Calculated properties

HSE06 hybrid DFT predicts that ZrAuSn (P6$_{3}$mc) has a theoretical band gap E$_{g}$ of 0.00 eV.
rMS-RPBEl gives FeCo$_{2}$Pd (P3m1) a theoretical band gap E$_{g}$ of 0.00 eV.